DFT results

Bi1 Sb1 Se1 Te2 in #10 was studied in BEEF-vdW, where its wavenumber of the lowest-lying optical phonon at the Brillouin zone centre (negative if imaginary) equals 36.48 cm⁻¹. Cd1 K2 Se4 Si1 in #82 was studied in r2SCAN+D3(BJ) (remark: doubtful), where its hole effective mass (harmonic mean over directions) equals 0.807 mₑ. Within DFT-HSE06, Mo1 Ti3 in #71 is found to have a density of states N(E) averaged over approximately EF ± 0.2 eV of 0.761 states/eV per atom, an average electron speed at the Fermi level of 3.709 10⁵ m/s, a G_VRH of 59.77 GPa, a Young's modulus E in the Hill approximation of 157.8 GPa, a Poisson's ratio (Voigt–Reuss–Hill average) of 0.320 and a longitudinal sound velocity vl (polycrystalline) of 6.129 km/s. KCdBiCl6 in P312 was studied in DFT-r2SCAN, where its static dielectric constant ε0 equals 8.5.